{"formula": "a-InGaZnO4 (low density, 4.75 g/cc)", "case": "Ga atom (bonded to 4 O at 1.80 to 1.90 Å), defect-free, melt-quenched sample 6", "xc": "LAK on r²SCAN geometries", "remark": "such values missed their lab check; a learned potential made the glass", "⁷¹Ga quadrupole coupling constant (C_Q) [MHz]": -18.2}